Computed values

Q: What does r2SCAN+rVV10 give for Cs3SbSe4 (space group Pnma)?
A: The electron effective mass is 0.76 electron masses.

Task: estimate the r2SCAN+U result for Sr10Fe5WMo4O30 (space group P-1).
Answer: sizes of spin moments (with spin-orbit coupling, Mo) 0.46 μB